Calculated properties

O-vacancy defect near the interface of an amorphous ZrO₂ film on amorphous Al₂O₃, interface 1, depth 0.9 Å into a-Al₂O₃, CN(Al) = 2, CN(Zr) = 1 by HISS (remark: one site in one model; a metastable level in HSE06; includes a wider rearrangement of the stack; not converged with the cell's size; a lower structure may be missing; the same calculation in HSE06 missed its lab check) => Fermi level above the amorphous ZrO₂ VBM at which charge states +2 and +1 have equal formation energy 5.26 eV
amorphous In-Ga-Zn oxide (In:Ga:Zn = 3:1:2), In atom (bonded to 5 O; to 6 O without the defect; 3.21 Å from the defect) at interstitial H (charge -1; as a hydroxyl; nearest metals In at 2.3 Å, In at 2.4 Å, In at 2.4 Å, In at 2.8 Å and In at 2.9 Å) by LAK on r2SCAN geometries (remark: such values missed their lab check, which had only other elements; a learned potential made the glass; it may ionize in a larger cell; metals trap two of the electrons, and in HSE06 such forms are almost never as stable as charge +1; the sign means little, as η is near 1) => ¹¹⁵In nuclear quadrupole coupling constant (C_Q) 161 MHz
gaseous Ir(NMe2)2, name: bis(dimethylamido)iridium by ωB97M-V//ωB97X-D3(BJ) => anion relaxation energy (E_relaxed − E_neutral geometry) 0.00 eV
polar o-ZrO₂ with 6.25% of the cations replaced by Al and 1.56% of the O sites left vacant as compensation, (001)-oriented film at -3% epitaxial strain, biaxial, one Zr₃₀Al₂O₆₃ special quasirandom structure, uniform switching through the t-phase by r2SCAN+rVV10 => saddle-point volume per cation site 32.25 Å³, theoretical energy band gap (at the transition state) 4.10 eV
the aqueous cleavage of the Si-O bond of Si(CH=CH2)(OH)2-OSiH3 (a cluster model of a low-k film or a silane's monolayer) by water, 3 further explicit waters, in pure water, associative path by LC-ωPBE-D3(BJ)/SMD//B3LYP-D4 (remark: this method missed its lab check) => G(reactant complex) − G(separated reactants) at 25 °C 12.4 kJ mol⁻¹, Gibbs free energy of the intermediate (adduct) relative to the separated reactants at 25 °C 99.4 kJ mol⁻¹, Gibbs free energy of the product complex relative to the separated reactants at 25 °C 25.8 kJ mol⁻¹
beta-silicon nitride in P6₃/m, No. 176, Hf_Si–Mg_Si pair, charge 0, C1 symmetry, atom: the defect's Mg, with 4 N as neighbours by r²SCAN => Einstein wavenumber ν̃_E in the stiffest direction with the remaining atoms held fixed 525 cm^-1, Einstein-oscillator wavenumber ν̃_E for one atom vibrating along its second-stiffest axis in an otherwise rigid lattice 460 cm^-1, Einstein wavenumber along the softest principal axis (all other atoms fixed) 347 cm^-1
polar orthorhombic (Pca21) ZrO2 with Sc on 18.8% of the cation sites and compensating vacancies on 4.69% of the O sites, stress-free, one quasi-random Zr26Sc6O61 cell, single domain, axis 1 the long one and 3 along the polarization as counted from fluorite by GGA-PBEsol (remark: not checked against measurements; a more distorted form of the stress-free polar phase is lower; functionals disagree widely) => e33 -0.37 C m⁻²
bare Ru(0001), reaction [CH3S]* + Ru(EtCp)2 → EtCp* + [CH3S]Ru(EtCp) (Ru(EtCp)2 = bis(ethylcyclopentadienyl)ruthenium) at a full inhibitor layer of methanethiol (bound by MeSH → CH3S* + ½ H2; 6.3 per nm²), less one molecule per cell,, 1.57 nm² cell, gas at 10 Pa by transition-state theory on rev-vdW-DF2//r2SCAN+rVV10 (remark: not checked against measurements; no saddle was found; the products lie above the transition state; with estimated vibrations) => log10 of net reaction events per site per second at 150 °C, disregarding competing reactions -41.1, log10 of net reaction events per site per second at 250 °C, disregarding competing reactions -32.7, log10 of net reaction events per site per second at 350 °C, disregarding competing reactions -27.0